Simulation summary

fcc Cu(111) / L12 Al3Lu(111) junction, lower crystal first, 16:3 ratio of surface cells, max. strain 0.4%, 30° between close-packed directions of adjacent crystals / r²SCAN (remark: an idealized interface) / net Bader charge per area of the lower Cu -6.0 e/nm² / net Bader charge per area of the upper Al3Lu 6.0 e/nm²
diamond cubic Si (Fd-3m), Cl on Si's site, net spin 0 μB at charge +1 and 1 μB at charge 0 / HSE (remark: the spin is unsure; may be a broken-symmetry spin state) / mass-weighted displacement ΔQ between the charge states (+1/0) 2.90 amu^½ Å / largest displacement of an atom between the charge states (+1/0) 0.40 Å
amorphous SiO2 surface bearing 4.1 OH groups per nm², reaction O-H* + O-Co(C5H5)* → (O)2Co* + CpH (later ligand exchange; following O-H* + CoCp2 → O-Co(C5H5)* + CpH; the grafted Co is bonded to one O and one OH of the surface), slab model with a 1.45 nm² lateral cell / transition-state theory on ωB97M-V//r²SCAN+rVV10 (remark: r2SCAN+rVV10 missed its lab check on barriers; a spin crossing wasn't calculated; one patch of a glass that a learned potential made; the products lie above the transition state) / log10 of the rate constant of crossing the barrier in s⁻¹ (100 °C) 2.0 / log10 of the rate constant of crossing the barrier in s⁻¹ (200 °C) 4.3 / log10 of the rate constant of crossing the barrier in s⁻¹ (300 °C) 5.8 / log10 of the rate constant of crossing the barrier in s⁻¹ (400 °C) 6.9
clean copper (111) surface, tetrakis(dimethylamido)hafnium adsorbed on a full inhibitor layer of methanesulfonic acid (bound by MeSO3H → CH3SO3* + ½ H2; 5.4 per nm²), 1.48 nm² of surface per supercell / transition-state theory on r²SCAN+rVV10 (remark: not checked against measurements; the reference layer relaxed to a lower form; with estimated vibrations) / log10 of the rate constant of molecular desorption in s⁻¹ (150 °C) 12.8